Calculated properties

Compound	Symmetry	Case	Functional	Remark	Result	measured
W4S3Se5	No. 6	under biaxial strain of +0.8% in the (001) plane	r²SCAN+D3(BJ)	-	V/N 19.8 Å3/atom	-
Nb2MoAl	P42/mmc	-	hybrid DFT (HSE06)	-	electronic DOS in a window of about ±0.4 eV centered on the Fermi energy 0.563 states/eV per atom	-
Pt2TiLaGe2	No. 164	-	LAK	-	electronic DOS in a window of about ±0.2 eV centered on the Fermi energy 0.597 states/eV per atom	-
AlCo3Mo2	No. 65	P = 4 GPa	DFT (r2SCAN)	-	longest Al bond length in the first coordination shell 2.688 Å; dilatation ΔV/V -1.556 %	-
indium monosulfide	No. 58	-	DFT (r2SCAN)	-	photon energy at which the absorption coefficient reaches 10 μm⁻¹ 2.312 eV; reflectance at 589 nm 30.42 %; refractive index at 589 nm 3.460; refractive index at 193 nm 1.766; optical constant k at λ = 193 nm 1.865	-
Ni3NbTa	No. 99	-	DFT (r2SCAN)	-	E_f -0.24 eV per atom	-
Sn2Sc3N4	No. 166	-	DFT (PBEsol)	-	E_f -0.92 eV per atom	-
Ni3Pt12Co	No. 123	-	DFT (r2SCAN)	doubtful: it includes the strain energy of another functional's geometry	E_f -0.10 eV per atom	-
TiTaMoCo	F-43m	-	DFT (r2SCAN)	-	V/N 14.8 Å3/atom	-
magnesium telluride	No. 225	-	hybrid DFT (HSE06)	-	a-axis lattice constant 5.924 Å; density ρ 4.852 g/cm3; mean nearest-neighbour distance 2.962 Å; distance from tellurium to the closest atom in its first coordination shell 2.962 Å; longest Te bond length in the first coordination shell 2.962 Å	MgTe (wurtzite, P63mc): density = 3.85 g/cm³
Ga5BP4Sb2	P3m1	-	MS1	-	V/N 21.5 Å3/atom	-
PbGeTeO6	No. 149	-	MACE-MPA-0 (machine-learned potential)	-	elastic modulus C44 35.91 GPa; Poisson's ratio from the Hill-averaged bulk and shear moduli 0.290; longitudinal wave speed c_L in a polycrystal 4.920 km s⁻¹; polycrystalline transverse sound velocity 2.677 km s⁻¹; Debye temperature from elastic constants 366.3 K	-